We ran SevenNet-0 (machine-learned potential) on Co7Au (Fm-3m) and found that its heat of formation is 0.14 eV per atom.

When Sc3AsSeS (Imm2) is calculated with SevenNet-0 (machine-learned potential), the heat of formation is -1.66 eV per atom.

We ran LDA on InSnSb (P63mc) (remark: doubtful: it includes the strain energy of another functional's geometry) and found that its heat of formation is 0.00 eV per atom.

When V4C2SnPb (P-6m2) is calculated with HSE06, the heat of formation is -0.36 eV per atom.